Computed values

r2SCAN+rVV10, from the Fermi surface predicts that hexagonal LuTe (No. 194) has a mean free-carrier plasma frequency ω_pl of 3.66 eV.